Task: estimate the r2SCAN+rVV10 result for TbBiO2Cl2 (P4mm).
Answer: volume 17.5 Å³ per atom

Task: estimate the DFT (r2SCAN) result for CuCd2InS4 (Pmn21).
Answer: volume 23.2 Å³ per atom

Task: estimate the PBE0 result for ZnHfO3 (R-3c).
Answer: volume 11.8 Å³ per atom

Task: estimate the hybrid DFT (HSE06) result for Fe3Si2O8 (P21/c).
Answer: volume 11.0 Å³ per atom

Task: estimate the r2SCAN+U result for Ca6Co3RhO12 (R-3).
Answer: volume 11.6 Å³ per atom

Task: estimate the DFT (r2SCAN) result for Ca2Pt2Pb (C2/c).
Answer: volume 23.1 Å³ per atom

Task: estimate the DFT (r2SCAN) result for Ti2TaSi2 (P4/mbm).
Answer: volume 15.2 Å³ per atom

Task: estimate the r2SCAN+rVV10 result for La2ScSi2 (P4/mbm).
Answer: volume 25.4 Å³ per atom